With r2SCAN + SOC, we obtain for Hf₃Mn₃Ge₂Si (P6̄2m) an orbital magnetic moment of germanium with spins along the a axis of -0.001 μ_B and an orbital magnetic moment of silicon with spins along the a axis of -0.011 μ_B.
Calculations on substitutional P on the Si site (P(Si)) in SiAs₄Se₈ (F4̄3m) with HSE06 hybrid DFT yield a (+/-) charge transition level above the VBM of 0.67 eV and a (+/-) charge transition level below the CBM of 0.36 eV.
Calculations on KMgCrBr₆ (P3̄1c) with r2SCAN + SOC yield a MAE per unit volume of 0.0029 MJ/m³ and a magnetocrystalline anisotropy energy of 0.0049 meV per magnetic atom.
With r2SCAN meta-GGA, we obtain for Lu₃Si₅ deposited on GaN(0001) an areal energy density of the interface of 0.32 J/m^2.